{"compound": "BaMg₃O₄", "space_group": "Cmmm, No. 65", "method": "TM", "remark": "doubtful", "orientationally averaged effective hole mass (harmonic average) [m_e]": 1.074}
{"compound": "Na₂YScS₄", "space_group": "P2/m, No. 10", "method": "DFT (LDA)", "orientationally averaged effective hole mass (harmonic average) [m_e]": 0.487}
{"compound": "ScAlN2", "space_group": "R3m", "system": "at 8 GPa", "method": "DFT (r2SCAN)", "remark": "doubtful", "orientationally averaged effective hole mass (harmonic average) [m_e]": 3.759}
{"compound": "Na3VS2Se2", "space_group": "Cmm2", "method": "vdW-DF2", "remark": "doubtful", "orientationally averaged effective hole mass (harmonic average) [m_e]": 3.582}
{"compound": "Ag2GaBS4", "space_group": "I-4", "method": "PBEsol+D3", "orientationally averaged effective hole mass (harmonic average) [m_e]": 0.749}
{"compound": "ordered In₀.₄Sc₀.₆N", "space_group": "R3m, No. 160", "method": "DFT-PBEsol", "orientationally averaged effective hole mass (harmonic average) [m_e]": 0.786}
{"compound": "Bi₅SbO₈S", "space_group": "P1, No. 1", "method": "DFT (r2SCAN)", "orientationally averaged effective hole mass (harmonic average) [m_e]": 2.067, "G_Hill [GPa]": 19.57, "E_Hill [GPa]": 45.56, "highest Gamma-point phonon wavenumber of the calculated cell [1/cm]": 665.6, "polycrystalline Poisson's ratio ν (Hill average)": 0.164, "aggregate compressional wave velocity VP [km s⁻¹]": 2.511}
{"compound": "ScNbO4", "space_group": "C2/m", "method": "DFT (r2SCAN)", "remark": "doubtful", "orientationally averaged effective hole mass (harmonic average) [m_e]": 5.680}
{"compound": "ScHBrI", "space_group": "R3m, No. 160", "method": "rev-vdW-DF2", "orientationally averaged effective hole mass (harmonic average) [m_e]": 0.844}
{"compound": "CsMg₂Cd₂P₃", "space_group": "P4mm, No. 99", "method": "DFT (r2SCAN)", "orientationally averaged effective hole mass (harmonic average) [m_e]": 0.649}
{"compound": "ScAlO₃", "space_group": "P2₁/m, No. 11", "method": "AM05", "remark": "doubtful", "orientationally averaged effective hole mass (harmonic average) [m_e]": 2.244}
{"compound": "Ca3CdO4", "space_group": "Pmmm", "method": "DFT (LDA)", "remark": "doubtful", "orientationally averaged effective hole mass (harmonic average) [m_e]": 0.982}
{"compound": "CdHgIn₂F₁₀", "space_group": "P1̄, No. 2", "method": "DFT (r2SCAN)", "remark": "doubtful", "orientationally averaged effective hole mass (harmonic average) [m_e]": 3.934}
{"compound": "NaLiSeO4", "space_group": "I-4", "method": "DFT-PBEsol", "remark": "doubtful", "orientationally averaged effective hole mass (harmonic average) [m_e]": 7.530}
{"compound": "Ag₃NO₃S", "space_group": "R3c, No. 161", "method": "HLE17", "orientationally averaged effective hole mass (harmonic average) [m_e]": 2.430}
{"compound": "ordered Ag₂S₀.₅Se₀.₅", "space_group": "P4mm, No. 99", "method": "DFT (r2SCAN)", "orientationally averaged effective hole mass (harmonic average) [m_e]": 0.400}